Computed values

| Compound | Space group | Case | Method | Remark | Result |
|---|---|---|---|---|---|
| amorphous oxide of In and Zn in the atomic ratio 1:1 | - | O atom (bonded to 4 In; 3.60 Å from the defect) at an O vacancy holding one H (charge -1; as H on metal; the missing O was bonded to 3 In; nearest metals In at 2.1 Å, In at 2.2 Å, In at 2.3 Å, Zn at 3.1 Å and Zn at 3.2 Å) | r²SCAN | such values missed their lab check; a learned potential made the glass; it may ionize in a larger cell; metals trap two of the electrons, and in HSE06 such forms are almost never as stable as charge +1 | nuclear quadrupole coupling constant C_Q of ¹⁷O 2.52 MHz; η (EFG) 0.44 |
| amorphous oxide of In and Zn in the atomic ratio 5:1 | - | In atom (bonded to 4 O and 1 H; to 5 O without the defect; 2.17 Å from the defect) at interstitial H (charge -1; as H on metal; nearest metals Zn at 1.7 Å, In at 2.2 Å, In at 2.4 Å, Zn at 3.1 Å and In at 3.1 Å) | LAK on r2SCAN geometries | such values missed their lab check, which had only other elements; a learned potential made the glass; usually not the lowest form at this charge; includes a lasting rearrangement of the glass | C_Q(¹¹⁵In) 187 MHz |
| [SiO(C₆H₅O)(OH)₂]⁻(aq) | - | tetrahedral, singlet, ligand bound by 1 phenolic O; ligand, in any protonation state: phenolate | ωB97M-V/SMD//B3LYP-D4 with no outer waters | - | Wiberg index for Si bonding to the phenolic O of the ligand 0.60; Wiberg bond order between Si and the oxo ligand 1.12; minimum silicon–hydroxide Wiberg bond index 0.68; largest Wiberg index between silicon and any coordinated OH⁻ 0.69 |
| tetragonal (P42/nmc) HfO2 with Y on 6.25% of the cation sites and V on 6.25% of the cation sites | - | stress-free, one quasi-random Hf28Y2V2O64 cell | r²SCAN | not checked against measurements; the tetragonal cell is distorted, and is tetragonal only on average | mean optical dielectric constant 4.80 |
| substitutional Cl on an Si site at the coincidence interface between tetragonal MoSi₂(110) and Ru(0001) | - | Γ = 1/1.24 atoms/nm², 7:19 interface supercell, twisted by 4.2°, Ru lattice strained 1.6% and 1.3% | RPBE | not checked against measurements; an idealized interface, with no sites tried inside the Ru | lowest segregation energy, referenced to a substitutional site in bulk MoSi₂ (negative values favour segregation) -1.39 eV |
| MgO | Fm-3m | Sc on Mg's site next to Sc on Mg's site, charge 0, spin 1, about D2h symmetry, nucleus: O with 6 Mg at 2.06 to 2.11 Å, 4.77 Å from the atom with the most spin, mean of 4 alike | DD-PBE0 on HSE06 geometries | - | ¹⁷O Fermi contact term -0.31 MHz; ¹⁷O anisotropic hfi parameter (A∥ − a)/2 -0.07 MHz; C_Q(¹⁷O) 0.15 MHz; net spin within the atom's Voronoi cell 0.000 electrons |
| SnS-type PbSnSeTe monolayer with an upper Sn–Se sublayer and a lower Pb–Te sublayer | - | structure relaxed starting from a polar configuration | HSE06 on r2SCAN+rVV10 geometries | not checked against measurements; another form is lower than the polar one | valence band maximum relative to the vacuum above, at 0.82 of the way from Γ to X -4.892 eV; CBM energy at 0.89 of the distance from Γ to Y, referenced to the top-surface vacuum level -3.311 eV |
| low quartz (SiO₂) | - | S-for-O substitution neighboring a native O interstitial (S_O–Oᵢ), charge-state-specific ground-state geometry | DD-r2SCAN | not checked against measurements | (2-/0) transition level above the valence band 6.95 eV; d(E_T − E_V)/dp, 0/-2 level 59 meV/GPa; rate of change with pressure of E_C − E_T for the (0/-2) level 70 meV/GPa |
| amorphous oxide of In and Ga in the atomic ratio 1:1 | - | Ga atom (bonded to 4 O; 3.91 Å from the defect) at interstitial H (charge -1; as a hydroxyl; nearest metals Ga at 2.4 Å, In at 2.5 Å, In at 2.6 Å, Ga at 2.6 Å and Ga at 2.8 Å) | LAK on r2SCAN geometries | such values missed their lab check; a learned potential made the glass; it may ionize in a larger cell; metals trap two of the electrons, and in HSE06 such forms are almost never as stable as charge +1; includes a lasting rearrangement of the glass | nuclear quadrupole coupling constant C_Q of ⁷¹Ga -10.2 MHz |
| cubic BN | - | Si-for-B substitution neighboring a B vacancy (Si_B–V_B), charge-state-specific ground-state geometry | r²SCAN | not checked against measurements | lowest principal value of the elastic dipole tensor for q = -1, E_F = E_VBM (positive = expansive) 12.8 eV; intermediate principal double-force moment of the defect (elastic dipole, positive = expansive), charge -1, Fermi level at the top of the valence band 22.9 eV; P_1 in the -1 charge state for E_F = E_v (elastic dipole principal values ordered P_1 ≥ P_2 ≥ P_3, positive for dilatation of the crystal) 24.0 eV |
| reaction Cu(acac)* → Cu(CH3C(O)CHC(CH2)O)* + H* on Al/Cu-terminated η2-CuAl(001) (axes b < c < a) | - | acac: acetylacetonate | RPBE//rev-vdW-DF2 | this method puts whole depositions too far uphill | reaction energy with each species adsorbed separately -0.26 eV |
| 4H-SiC | P63mc | Ge on Si's site next to a vacancy of C, 4H polytype, charge 0, on the C site with 4 Si at 1.89 Å and the Si site with 4 C at 1.89 to 1.90 Å, atom: C with 3 Si at 1.87 to 1.90 Å and 1 Ge at 2.10 Å, 2.1 Å from the defect | HSE06 ΔSCF on r2SCAN geometries | such values missed their lab check | C 1s binding energy shift with respect to the corresponding site in the pristine bulk 0.17 eV; C 1s core-level shift with respect to the site-averaged pristine bulk value 0.14 eV |